Calculated properties

- Ca2Rh2In (space group C2/c, No. 15): r2SCAN E_f -0.56 eV per atom
- Mg3Pt7Au4 (space group Cmmm, No. 65): r2SCAN E_f -0.50 eV per atom
- ScBr2 (space group P-3m1): r2SCAN+D4 E_f -1.75 eV per atom
- Ba4ThHf3O12 (space group P4/mnc, No. 128): HSE06 E_f -3.41 eV per atom
- LiPa3O8 (space group I4/mmm, No. 139): r2SCAN E_f -3.70 eV per atom
- GdO (space group P3m1): r2SCAN E_f -3.02 eV per atom
- 1:2 ordered perovskite Ba3CoTa2O9: r2SCAN E_f -3.05 eV per atom
- TaNi2Pd (space group Pmmn, No. 59): r2SCAN E_f -0.36 eV per atom
- SrCa2SiO5 (space group P-4c2, No. 116): r2SCAN E_f -3.25 eV per atom
- SrSn2Bi (space group Cmcm, No. 63): r2SCAN+rVV10 E_f -0.45 eV per atom
- Sr4YCuFe3O11 (space group I4mm, No. 107): r2SCAN E_f -2.47 eV per atom
- NiAs-type VP: r2SCAN E_f -0.92 eV per atom [experiment: formation enthalpy = -255.2 kJ/mol (298 K, relative to red phosphorus)]
- Be2AlSbTe2 (space group Pmmm, No. 47): r2SCAN+rVV10 E_f -0.09 eV per atom
- ordered Cu2ZnSn0.875Ge0.125Te0.875Se3S0.125 (space group Cm, No. 8): HSEsol E_f -0.47 eV per atom
- Cs2Mg2RhSb3O12 (space group P-4): PBEsol E_f -1.75 eV per atom
- Lu2In4O9 (space group P63cm): r2SCAN E_f -2.46 eV per atom